Calculated properties

## vacancy-ordered double perovskite Cs2PdI6
PET-MAD-S 1.6+D3(BJ) (machine-learned potential) results
lowest optical phonon at the zone centre (negative if imaginary): 35.79 cm⁻¹

## Sn<sub>2</sub>PbSi in Pmm2, #25
PET-OMat-S (machine-learned potential) results
lowest optical phonon at the zone centre (negative if imaginary): 33.85 cm⁻¹

## Ge<sub>2</sub>CO<sub>2</sub> in I-4m2, #119, (001) biaxial strain, ε<sub>∥</sub> = +1%, ε<sub>⊥</sub> = 0
SevenNet-l3i5+D3(BJ) (machine-learned potential) results
remark: doubtful: it relaxed to a cell whose proportions differ from the given one's by over 8%
lowest optical phonon at the zone centre (negative if imaginary): 145.2 cm⁻¹

## PbTi<sub>2</sub>SnSe<sub>6</sub> in P4/mmm, #123
MACE-MPA-0 (machine-learned potential) results
lowest optical phonon at the zone centre (negative if imaginary): -114.3 cm⁻¹

## CdPbO2 in P4mm
rVV10 results
lowest optical phonon at the zone centre (negative if imaginary): -157.8 cm⁻¹

## In<sub>3</sub>PSb<sub>2</sub> in I-4m2, #119, (001) biaxial strain, ε<sub>∥</sub> = +1.5%, ε<sub>⊥</sub> = 0
PET-MAD-S 1.6 (machine-learned potential) results
lowest optical phonon at the zone centre (negative if imaginary): 44.07 cm⁻¹

## ZrPtSe<sub>4</sub> in P2/m, #10
PBE+D3(BJ) results
lowest optical phonon at the zone centre (negative if imaginary): -115.8 cm⁻¹

## Cd6S4SeTe in P3m1
Stillinger-Weber (force field) results
lowest optical phonon at the zone centre (negative if imaginary): 36.07 cm⁻¹

## W<sub>2</sub>MoO<sub>9</sub> in P-3m1, #164
SevenNet-l3i5 (machine-learned potential) results
lowest optical phonon at the zone centre (negative if imaginary): -196.8 cm⁻¹

## α-Ti in P6<sub>3</sub>/mmc, #194
GGA-PBE results
lowest optical phonon at the zone centre (negative if imaginary): 131.9 cm⁻¹

## wurtzite InAs in P63mc
GGA-PBE results
lowest optical phonon at the zone centre (negative if imaginary): 39.63 cm⁻¹

## InAlPAs in R3m, #160
GGA-PBE results
lowest optical phonon at the zone centre (negative if imaginary): 69.92 cm⁻¹

## K2ClF in P4/mmm
LDA results
lowest optical phonon at the zone centre (negative if imaginary): -81.39 cm⁻¹

## wurtzite GaAs
GGA-PBE results
lowest optical phonon at the zone centre (negative if imaginary): 56.13 cm⁻¹

## ZnCu<sub>2</sub> in I4/mmm, #139, under biaxial strain of -1% in the (001) plane
PET-MAD-S 1.6 (machine-learned potential) results
lowest optical phonon at the zone centre (negative if imaginary): 193.8 cm⁻¹

## anatase TiO2 in I41/amd, -3% biaxial strain in the (110) plane, other dimensions held
RPBE results
lowest optical phonon at the zone centre (negative if imaginary): 126.7 cm⁻¹

## Na<sub>2</sub>NiO<sub>2</sub> in Immm, #71, +3% uniaxial strain parallel to [100]
LDA results
lowest optical phonon at the zone centre (negative if imaginary): 154.6 cm⁻¹

## ordered Nb<sub>0.5</sub>Ta<sub>0.5</sub> in Cmmm, #65
MACE-MPA-0 (machine-learned potential) results
lowest optical phonon at the zone centre (negative if imaginary): 103.2 cm⁻¹

## YCoO<sub>3</sub> in R-3c, #167
PET-OMat-S (machine-learned potential) results
lowest optical phonon at the zone centre (negative if imaginary): -32.33 cm⁻¹

## C15 CaAl2 in Fd-3m, at 2 GPa
CHGNet 0.3.0 (machine-learned potential) results
lowest optical phonon at the zone centre (negative if imaginary): 115.2 cm⁻¹

## ZnGeCl6, sheet
PET-OMAD-S (machine-learned potential) results
lowest optical phonon at the zone centre (negative if imaginary): 73.19 cm⁻¹

## Th<sub>2</sub>Pd in I4/mcm, #140, lattice fixed to that of Th<sub>2</sub>Cu
PET-OMat-S (machine-learned potential) results
lowest optical phonon at the zone centre (negative if imaginary): 52.25 cm⁻¹

## H<sub>2</sub>CdO<sub>2</sub>, free-standing 2D crystal, under an in-plane biaxial strain of -2%
r²SCAN results
lowest optical phonon at the zone centre (negative if imaginary): 234.0 cm⁻¹

## BiVC<sub>2</sub> in P6<sub>3</sub>mc, #186, under biaxial strain of +1.2% in the (0001) plane
PBE+D3(BJ) results
lowest optical phonon at the zone centre (negative if imaginary): -25.66 cm⁻¹